Hf4NbGe4 (Pnma) by r2SCAN -> D_calc 11.18 g/cm3, formation energy with respect to competing phases -26 meV atom⁻¹, cohesive energy 6.03 eV atom⁻¹, density of states at the Fermi level 0.38 per eV per atom
In2AsP (P-4m2) by r2SCAN -> electronic contribution to the dielectric constant from r2SCAN 11.03
Ca3MgO (Pm-3m) by r2SCAN -> D_calc 2.19 g/cm3, formation energy with respect to competing phases 84 meV atom⁻¹, cohesive energy 3.40 eV atom⁻¹, density of states at the Fermi level 0.52 per eV per atom
MoPd4 (R-3m) by optB86b-vdW -> volume per atom 15 Å^3/atom
Ca3AuGe3 (C2/m) by r2SCAN -> rigidity modulus 40 GPa, Young's modulus of elasticity 97 GPa
n = 2 Ruddlesden–Popper Sr3Ti2O7 by Boltzmann equation in r2SCAN -> wave-like tunneling fraction of the lattice thermal conductivity at room temperature calculated with r2SCAN 17.42 %, r2SCAN Boltzmann-transport lattice thermal conductivity anisotropy (highest/lowest direction) at room temperature 1.95, lowest principal lattice thermal conductivity at room temperature from the phonon Boltzmann equation with r2SCAN force constants 2.91 W/(m·K), mean fractional phonon linewidth ⟨Γ/ω⟩ at room temperature from r²SCAN 4.2 %, average κL at room temperature (BTE, r2SCAN) 4.76 W/(m·K)
Sm2MnTiO6 (P21/c) by r2SCAN+U (remark: without LO-TO splitting) -> ω_max(Γ) 670 cm-1
Rb2TcCl6 (Fm-3m) by HSE06 -> calculated energy gap 3.1 eV
Hf4IrTl (P4/mmm), (001) surface plane by r2SCAN+rVV10 -> vacuum work function 4.2 eV
TiMoAs2 (Pmc2_1) by r2SCAN -> ρph(300 K) along the best-conducting direction (r2SCAN, SOC-corrected where applicable) 60.49 micro-ohm cm
CdZnTe2 (I-42d), (100) surface plane by r2SCAN+rVV10 -> E_surf 0.5 J m⁻²
BiSb2S3 (P-3m1) by rev-vdW-DF2 -> D_calc 5.78 g/cm3, formation energy with respect to competing phases 39 meV atom⁻¹, density of states at the Fermi level 0.08 per eV per atom
K2TeSe3 (P2_1/c) by HSE06 -> calculated lowest direct bandgap 2.62 eV
GaO (Imm2) by derived from AMSET without the carriers' screening of phonons (r2SCAN's bands fitted to HSE06's, with spin-orbit coupling), and from the phonons' Boltzmann equation (r2SCAN) -> peak n-type ZT at 900 K with the lattice thermal conductivity scaled from 300 K 0.0314
Magnéli phase V5O9 by r2SCAN, Reuss's bound at 300 K -> Reuss bulk modulus KR at room temperature (r2SCAN) 206.1 GPa
BiMoO4 (Cmcm) by r2SCAN -> phonon mean free path at 50% cumulative lattice thermal conductivity at room temperature (BTE, r2SCAN) 6.3 nm, 4-phonon to total scattering rate ratio for heat-carrying modes (phonon BTE, r2SCAN, 300 K) 16.7 %, lattice thermal conductivity enhancement on isotopic purification at room temperature (r2SCAN) 0.53 %
AgCdInS3 (Cm) by r2SCAN+rVV10 -> D_calc 4.86 g/cm3, formation energy with respect to competing phases 20 meV atom⁻¹, cohesive energy 3.34 eV atom⁻¹
Ge2Te3 (P-31m) by rev-vdW-DF2 -> E_form 0.0 eV atom⁻¹
rhombohedral YOF (R-3m) by DD-r2SCANH with spin-orbit coupling -> minimum direct energy gap less the fundamental gap with the dielectric-dependent hybrid DD-r²SCANH 0.00 eV
Fe6Ga2B (P4/mmm) by r2SCAN -> bulk elastic modulus 149 GPa
Pt3Al (Pm-3m), (110) surface by r2SCAN -> vacuum work function 4.8 eV
GeO2 (Fdd2) by HSE06 -> calculated energy gap 5.5 eV; vs experiment: GeO2 (rutile, P42/mnm): band gap = 4.68 eV
HoPtAl (Pnma) by r2SCAN, from the Fermi surface -> mean plasma energy ħω_p 3.64 eV
Sc2ZrN3 (Immm) by r2SCAN+rVV10 -> lowest plasma energy ħω_p over all polarisations 5.51 eV, second-largest principal plasma energy ħω_p as a fraction of the largest 1, solar absorption efficiency of a flat surface 40 %, visible light transmittance of a film 10 nm thick 94 %, quasi-static Q_LSPR (−ε1/ε2) at 633 nm 1.32, optical reflectivity at a wavelength of 633 nm 53 %